Simulation summary

With DFT (r2SCAN), we obtain for cubic NbCo4Pt (F-43m, cubic) (remark: doubtful) a volume of 13 Å³/atom.
With DFT (r2SCAN), we obtain for monoclinic NiPtBi3 (P21/m, monoclinic) (P = 6 GPa) a longest distance from Pt to its first shell of neighbours of 2.995 Å and a change in volume of -6.958 %.
With PET-OMAD-S (machine-learned potential), we obtain for rhombohedral Mg4SnSe2Te3 (R3m, rhombohedral) a bulk modulus of 52 GPa.
Calculations on Zn3SnHg2S6 (P1) (-3.6% uniaxial strain along [100]) with DFT (r2SCAN) yield an energy relative to the unstrained cell of 4.358 meV/atom and a uniaxial stress, positive in tension of -1.548 GPa.